Calculated properties

* Ta13Nb3 in Amm2: hybrid DFT (HSE06) electronic density of states near the Fermi level (within about 0.4 eV) 1.092 states/eV per atom
* AlB2-type magnesium diboride: TM electronic density of states near the Fermi level (within about 0.4 eV) 0.218 states/eV per atom
* Ca3Cu4Ga4 in I-43m, zinc substitutional on copper, 1 in 16: DFT-PBEsol electronic density of states near the Fermi level (within about 0.4 eV) 0.437 states/eV per atom
* Ca2Cu4ZnGe3 in P-4m2, neutral interstitial carbon, 30-atom cell: r²SCAN+rVV10 electronic density of states near the Fermi level (within about 0.4 eV) 0.347 states/eV per atom
* Y6SbP2Se3 in P-1, As substituting for P, 1 in 6: DFT-PBEsol electronic density of states near the Fermi level (within about 0.4 eV) 0.322 states/eV per atom
* Y5SiSe5 in P-1, neutral yttrium vacancy (site 3 of 3), 33-atom cell: r²SCAN+rVV10 (remark: doubtful: the average over energy may be far from the value at the Fermi level itself, and can even change the other way) electronic density of states near the Fermi level (within about 0.4 eV) 0.112 states/eV per atom
* NbRh2Cu in P4/mmm, neutral antisite niobium on the copper sublattice, 32-atom cell: DFT (r2SCAN) electronic density of states near the Fermi level (within about 0.4 eV) 0.428 states/eV per atom
* Y2FeZnC in P4/mmm, cobalt substitutional on iron, 1 in 6: DFT (r2SCAN) electronic density of states near the Fermi level (within about 0.4 eV) 0.426 states/eV per atom